DFT results

Q: What does HSE06 give for AlBO4Zn (No. 62)?
A: The theoretical smallest valence-to-conduction band separation at the same k-point is 6.33 eV, the crystallographic density D_x is 4.51 g cm⁻³ and the energy relative to the most stable decomposition products is 45 meV/atom.

Task: estimate the HSE06 result for ordered Cs0.5Rb0.5Se (No. 26).
Answer: theoretical smallest valence-to-conduction band separation at the same k-point 2.28 eV and theoretical SOC-corrected band gap 2.18 eV

Task: estimate the HSE06 result for Ca2Pb4S7Sr (No. 12).
Answer: theoretical smallest valence-to-conduction band separation at the same k-point 2.43 eV

Q: What does HSE06 give for Dy15O25Tl (No. 1) (remark: 4f levels left out)?
A: The theoretical smallest valence-to-conduction band separation at the same k-point is 4.19 eV and the theoretical SOC-corrected band gap is 4.11 eV.

Task: estimate the HSE06 result for Ba4N4Ta (No. 2).
Answer: theoretical smallest valence-to-conduction band separation at the same k-point 0.72 eV and theoretical SOC-corrected band gap 0.55 eV

Task: estimate the HSE06+D3 result for K3Al2SbTe3 (C2).
Answer: theoretical smallest valence-to-conduction band separation at the same k-point 2.30 eV, theoretical SOC-corrected band gap 2.20 eV, crystallographic density D_x 3.75 g cm⁻³ and energy relative to the most stable decomposition products 56 meV/atom

Task: estimate the r²SCAN+U result for CrMoO12V3 (No. 5).
Answer: theoretical smallest valence-to-conduction band separation at the same k-point 1.91 eV and theoretical SOC-corrected band gap 1.77 eV

Task: estimate the HSE06 result for MgNaO4Sb (No. 60).
Answer: theoretical smallest valence-to-conduction band separation at the same k-point 4.53 eV and theoretical SOC-corrected band gap 4.53 eV